Simulation summary

Compound & Space group & System & measured & Method & Electron band mass [m0] \\
\hline
antifluorite Na2Se & Fm-3m & - & - & PBEsol & 0.23 \\
19H-silicon carbide & - & +1.5% biaxial strain in the (11-20) plane & unstrained SiC (phase not stated): electron mass = 0.6 m_e & r²SCAN & 0.42 \\